Simulation summary

## monoclinic hafnium(IV) oxide, nearest-neighbor Ca(Hf)–S(O) pair, charge state +4, 3-fold coordinated O site, C1 symmetry
RPBE at r2SCAN's lattice results
remark: the structure may be metastable in r2SCAN
average distance between the defect S atom and 3 neighboring O atoms: 1.592 Å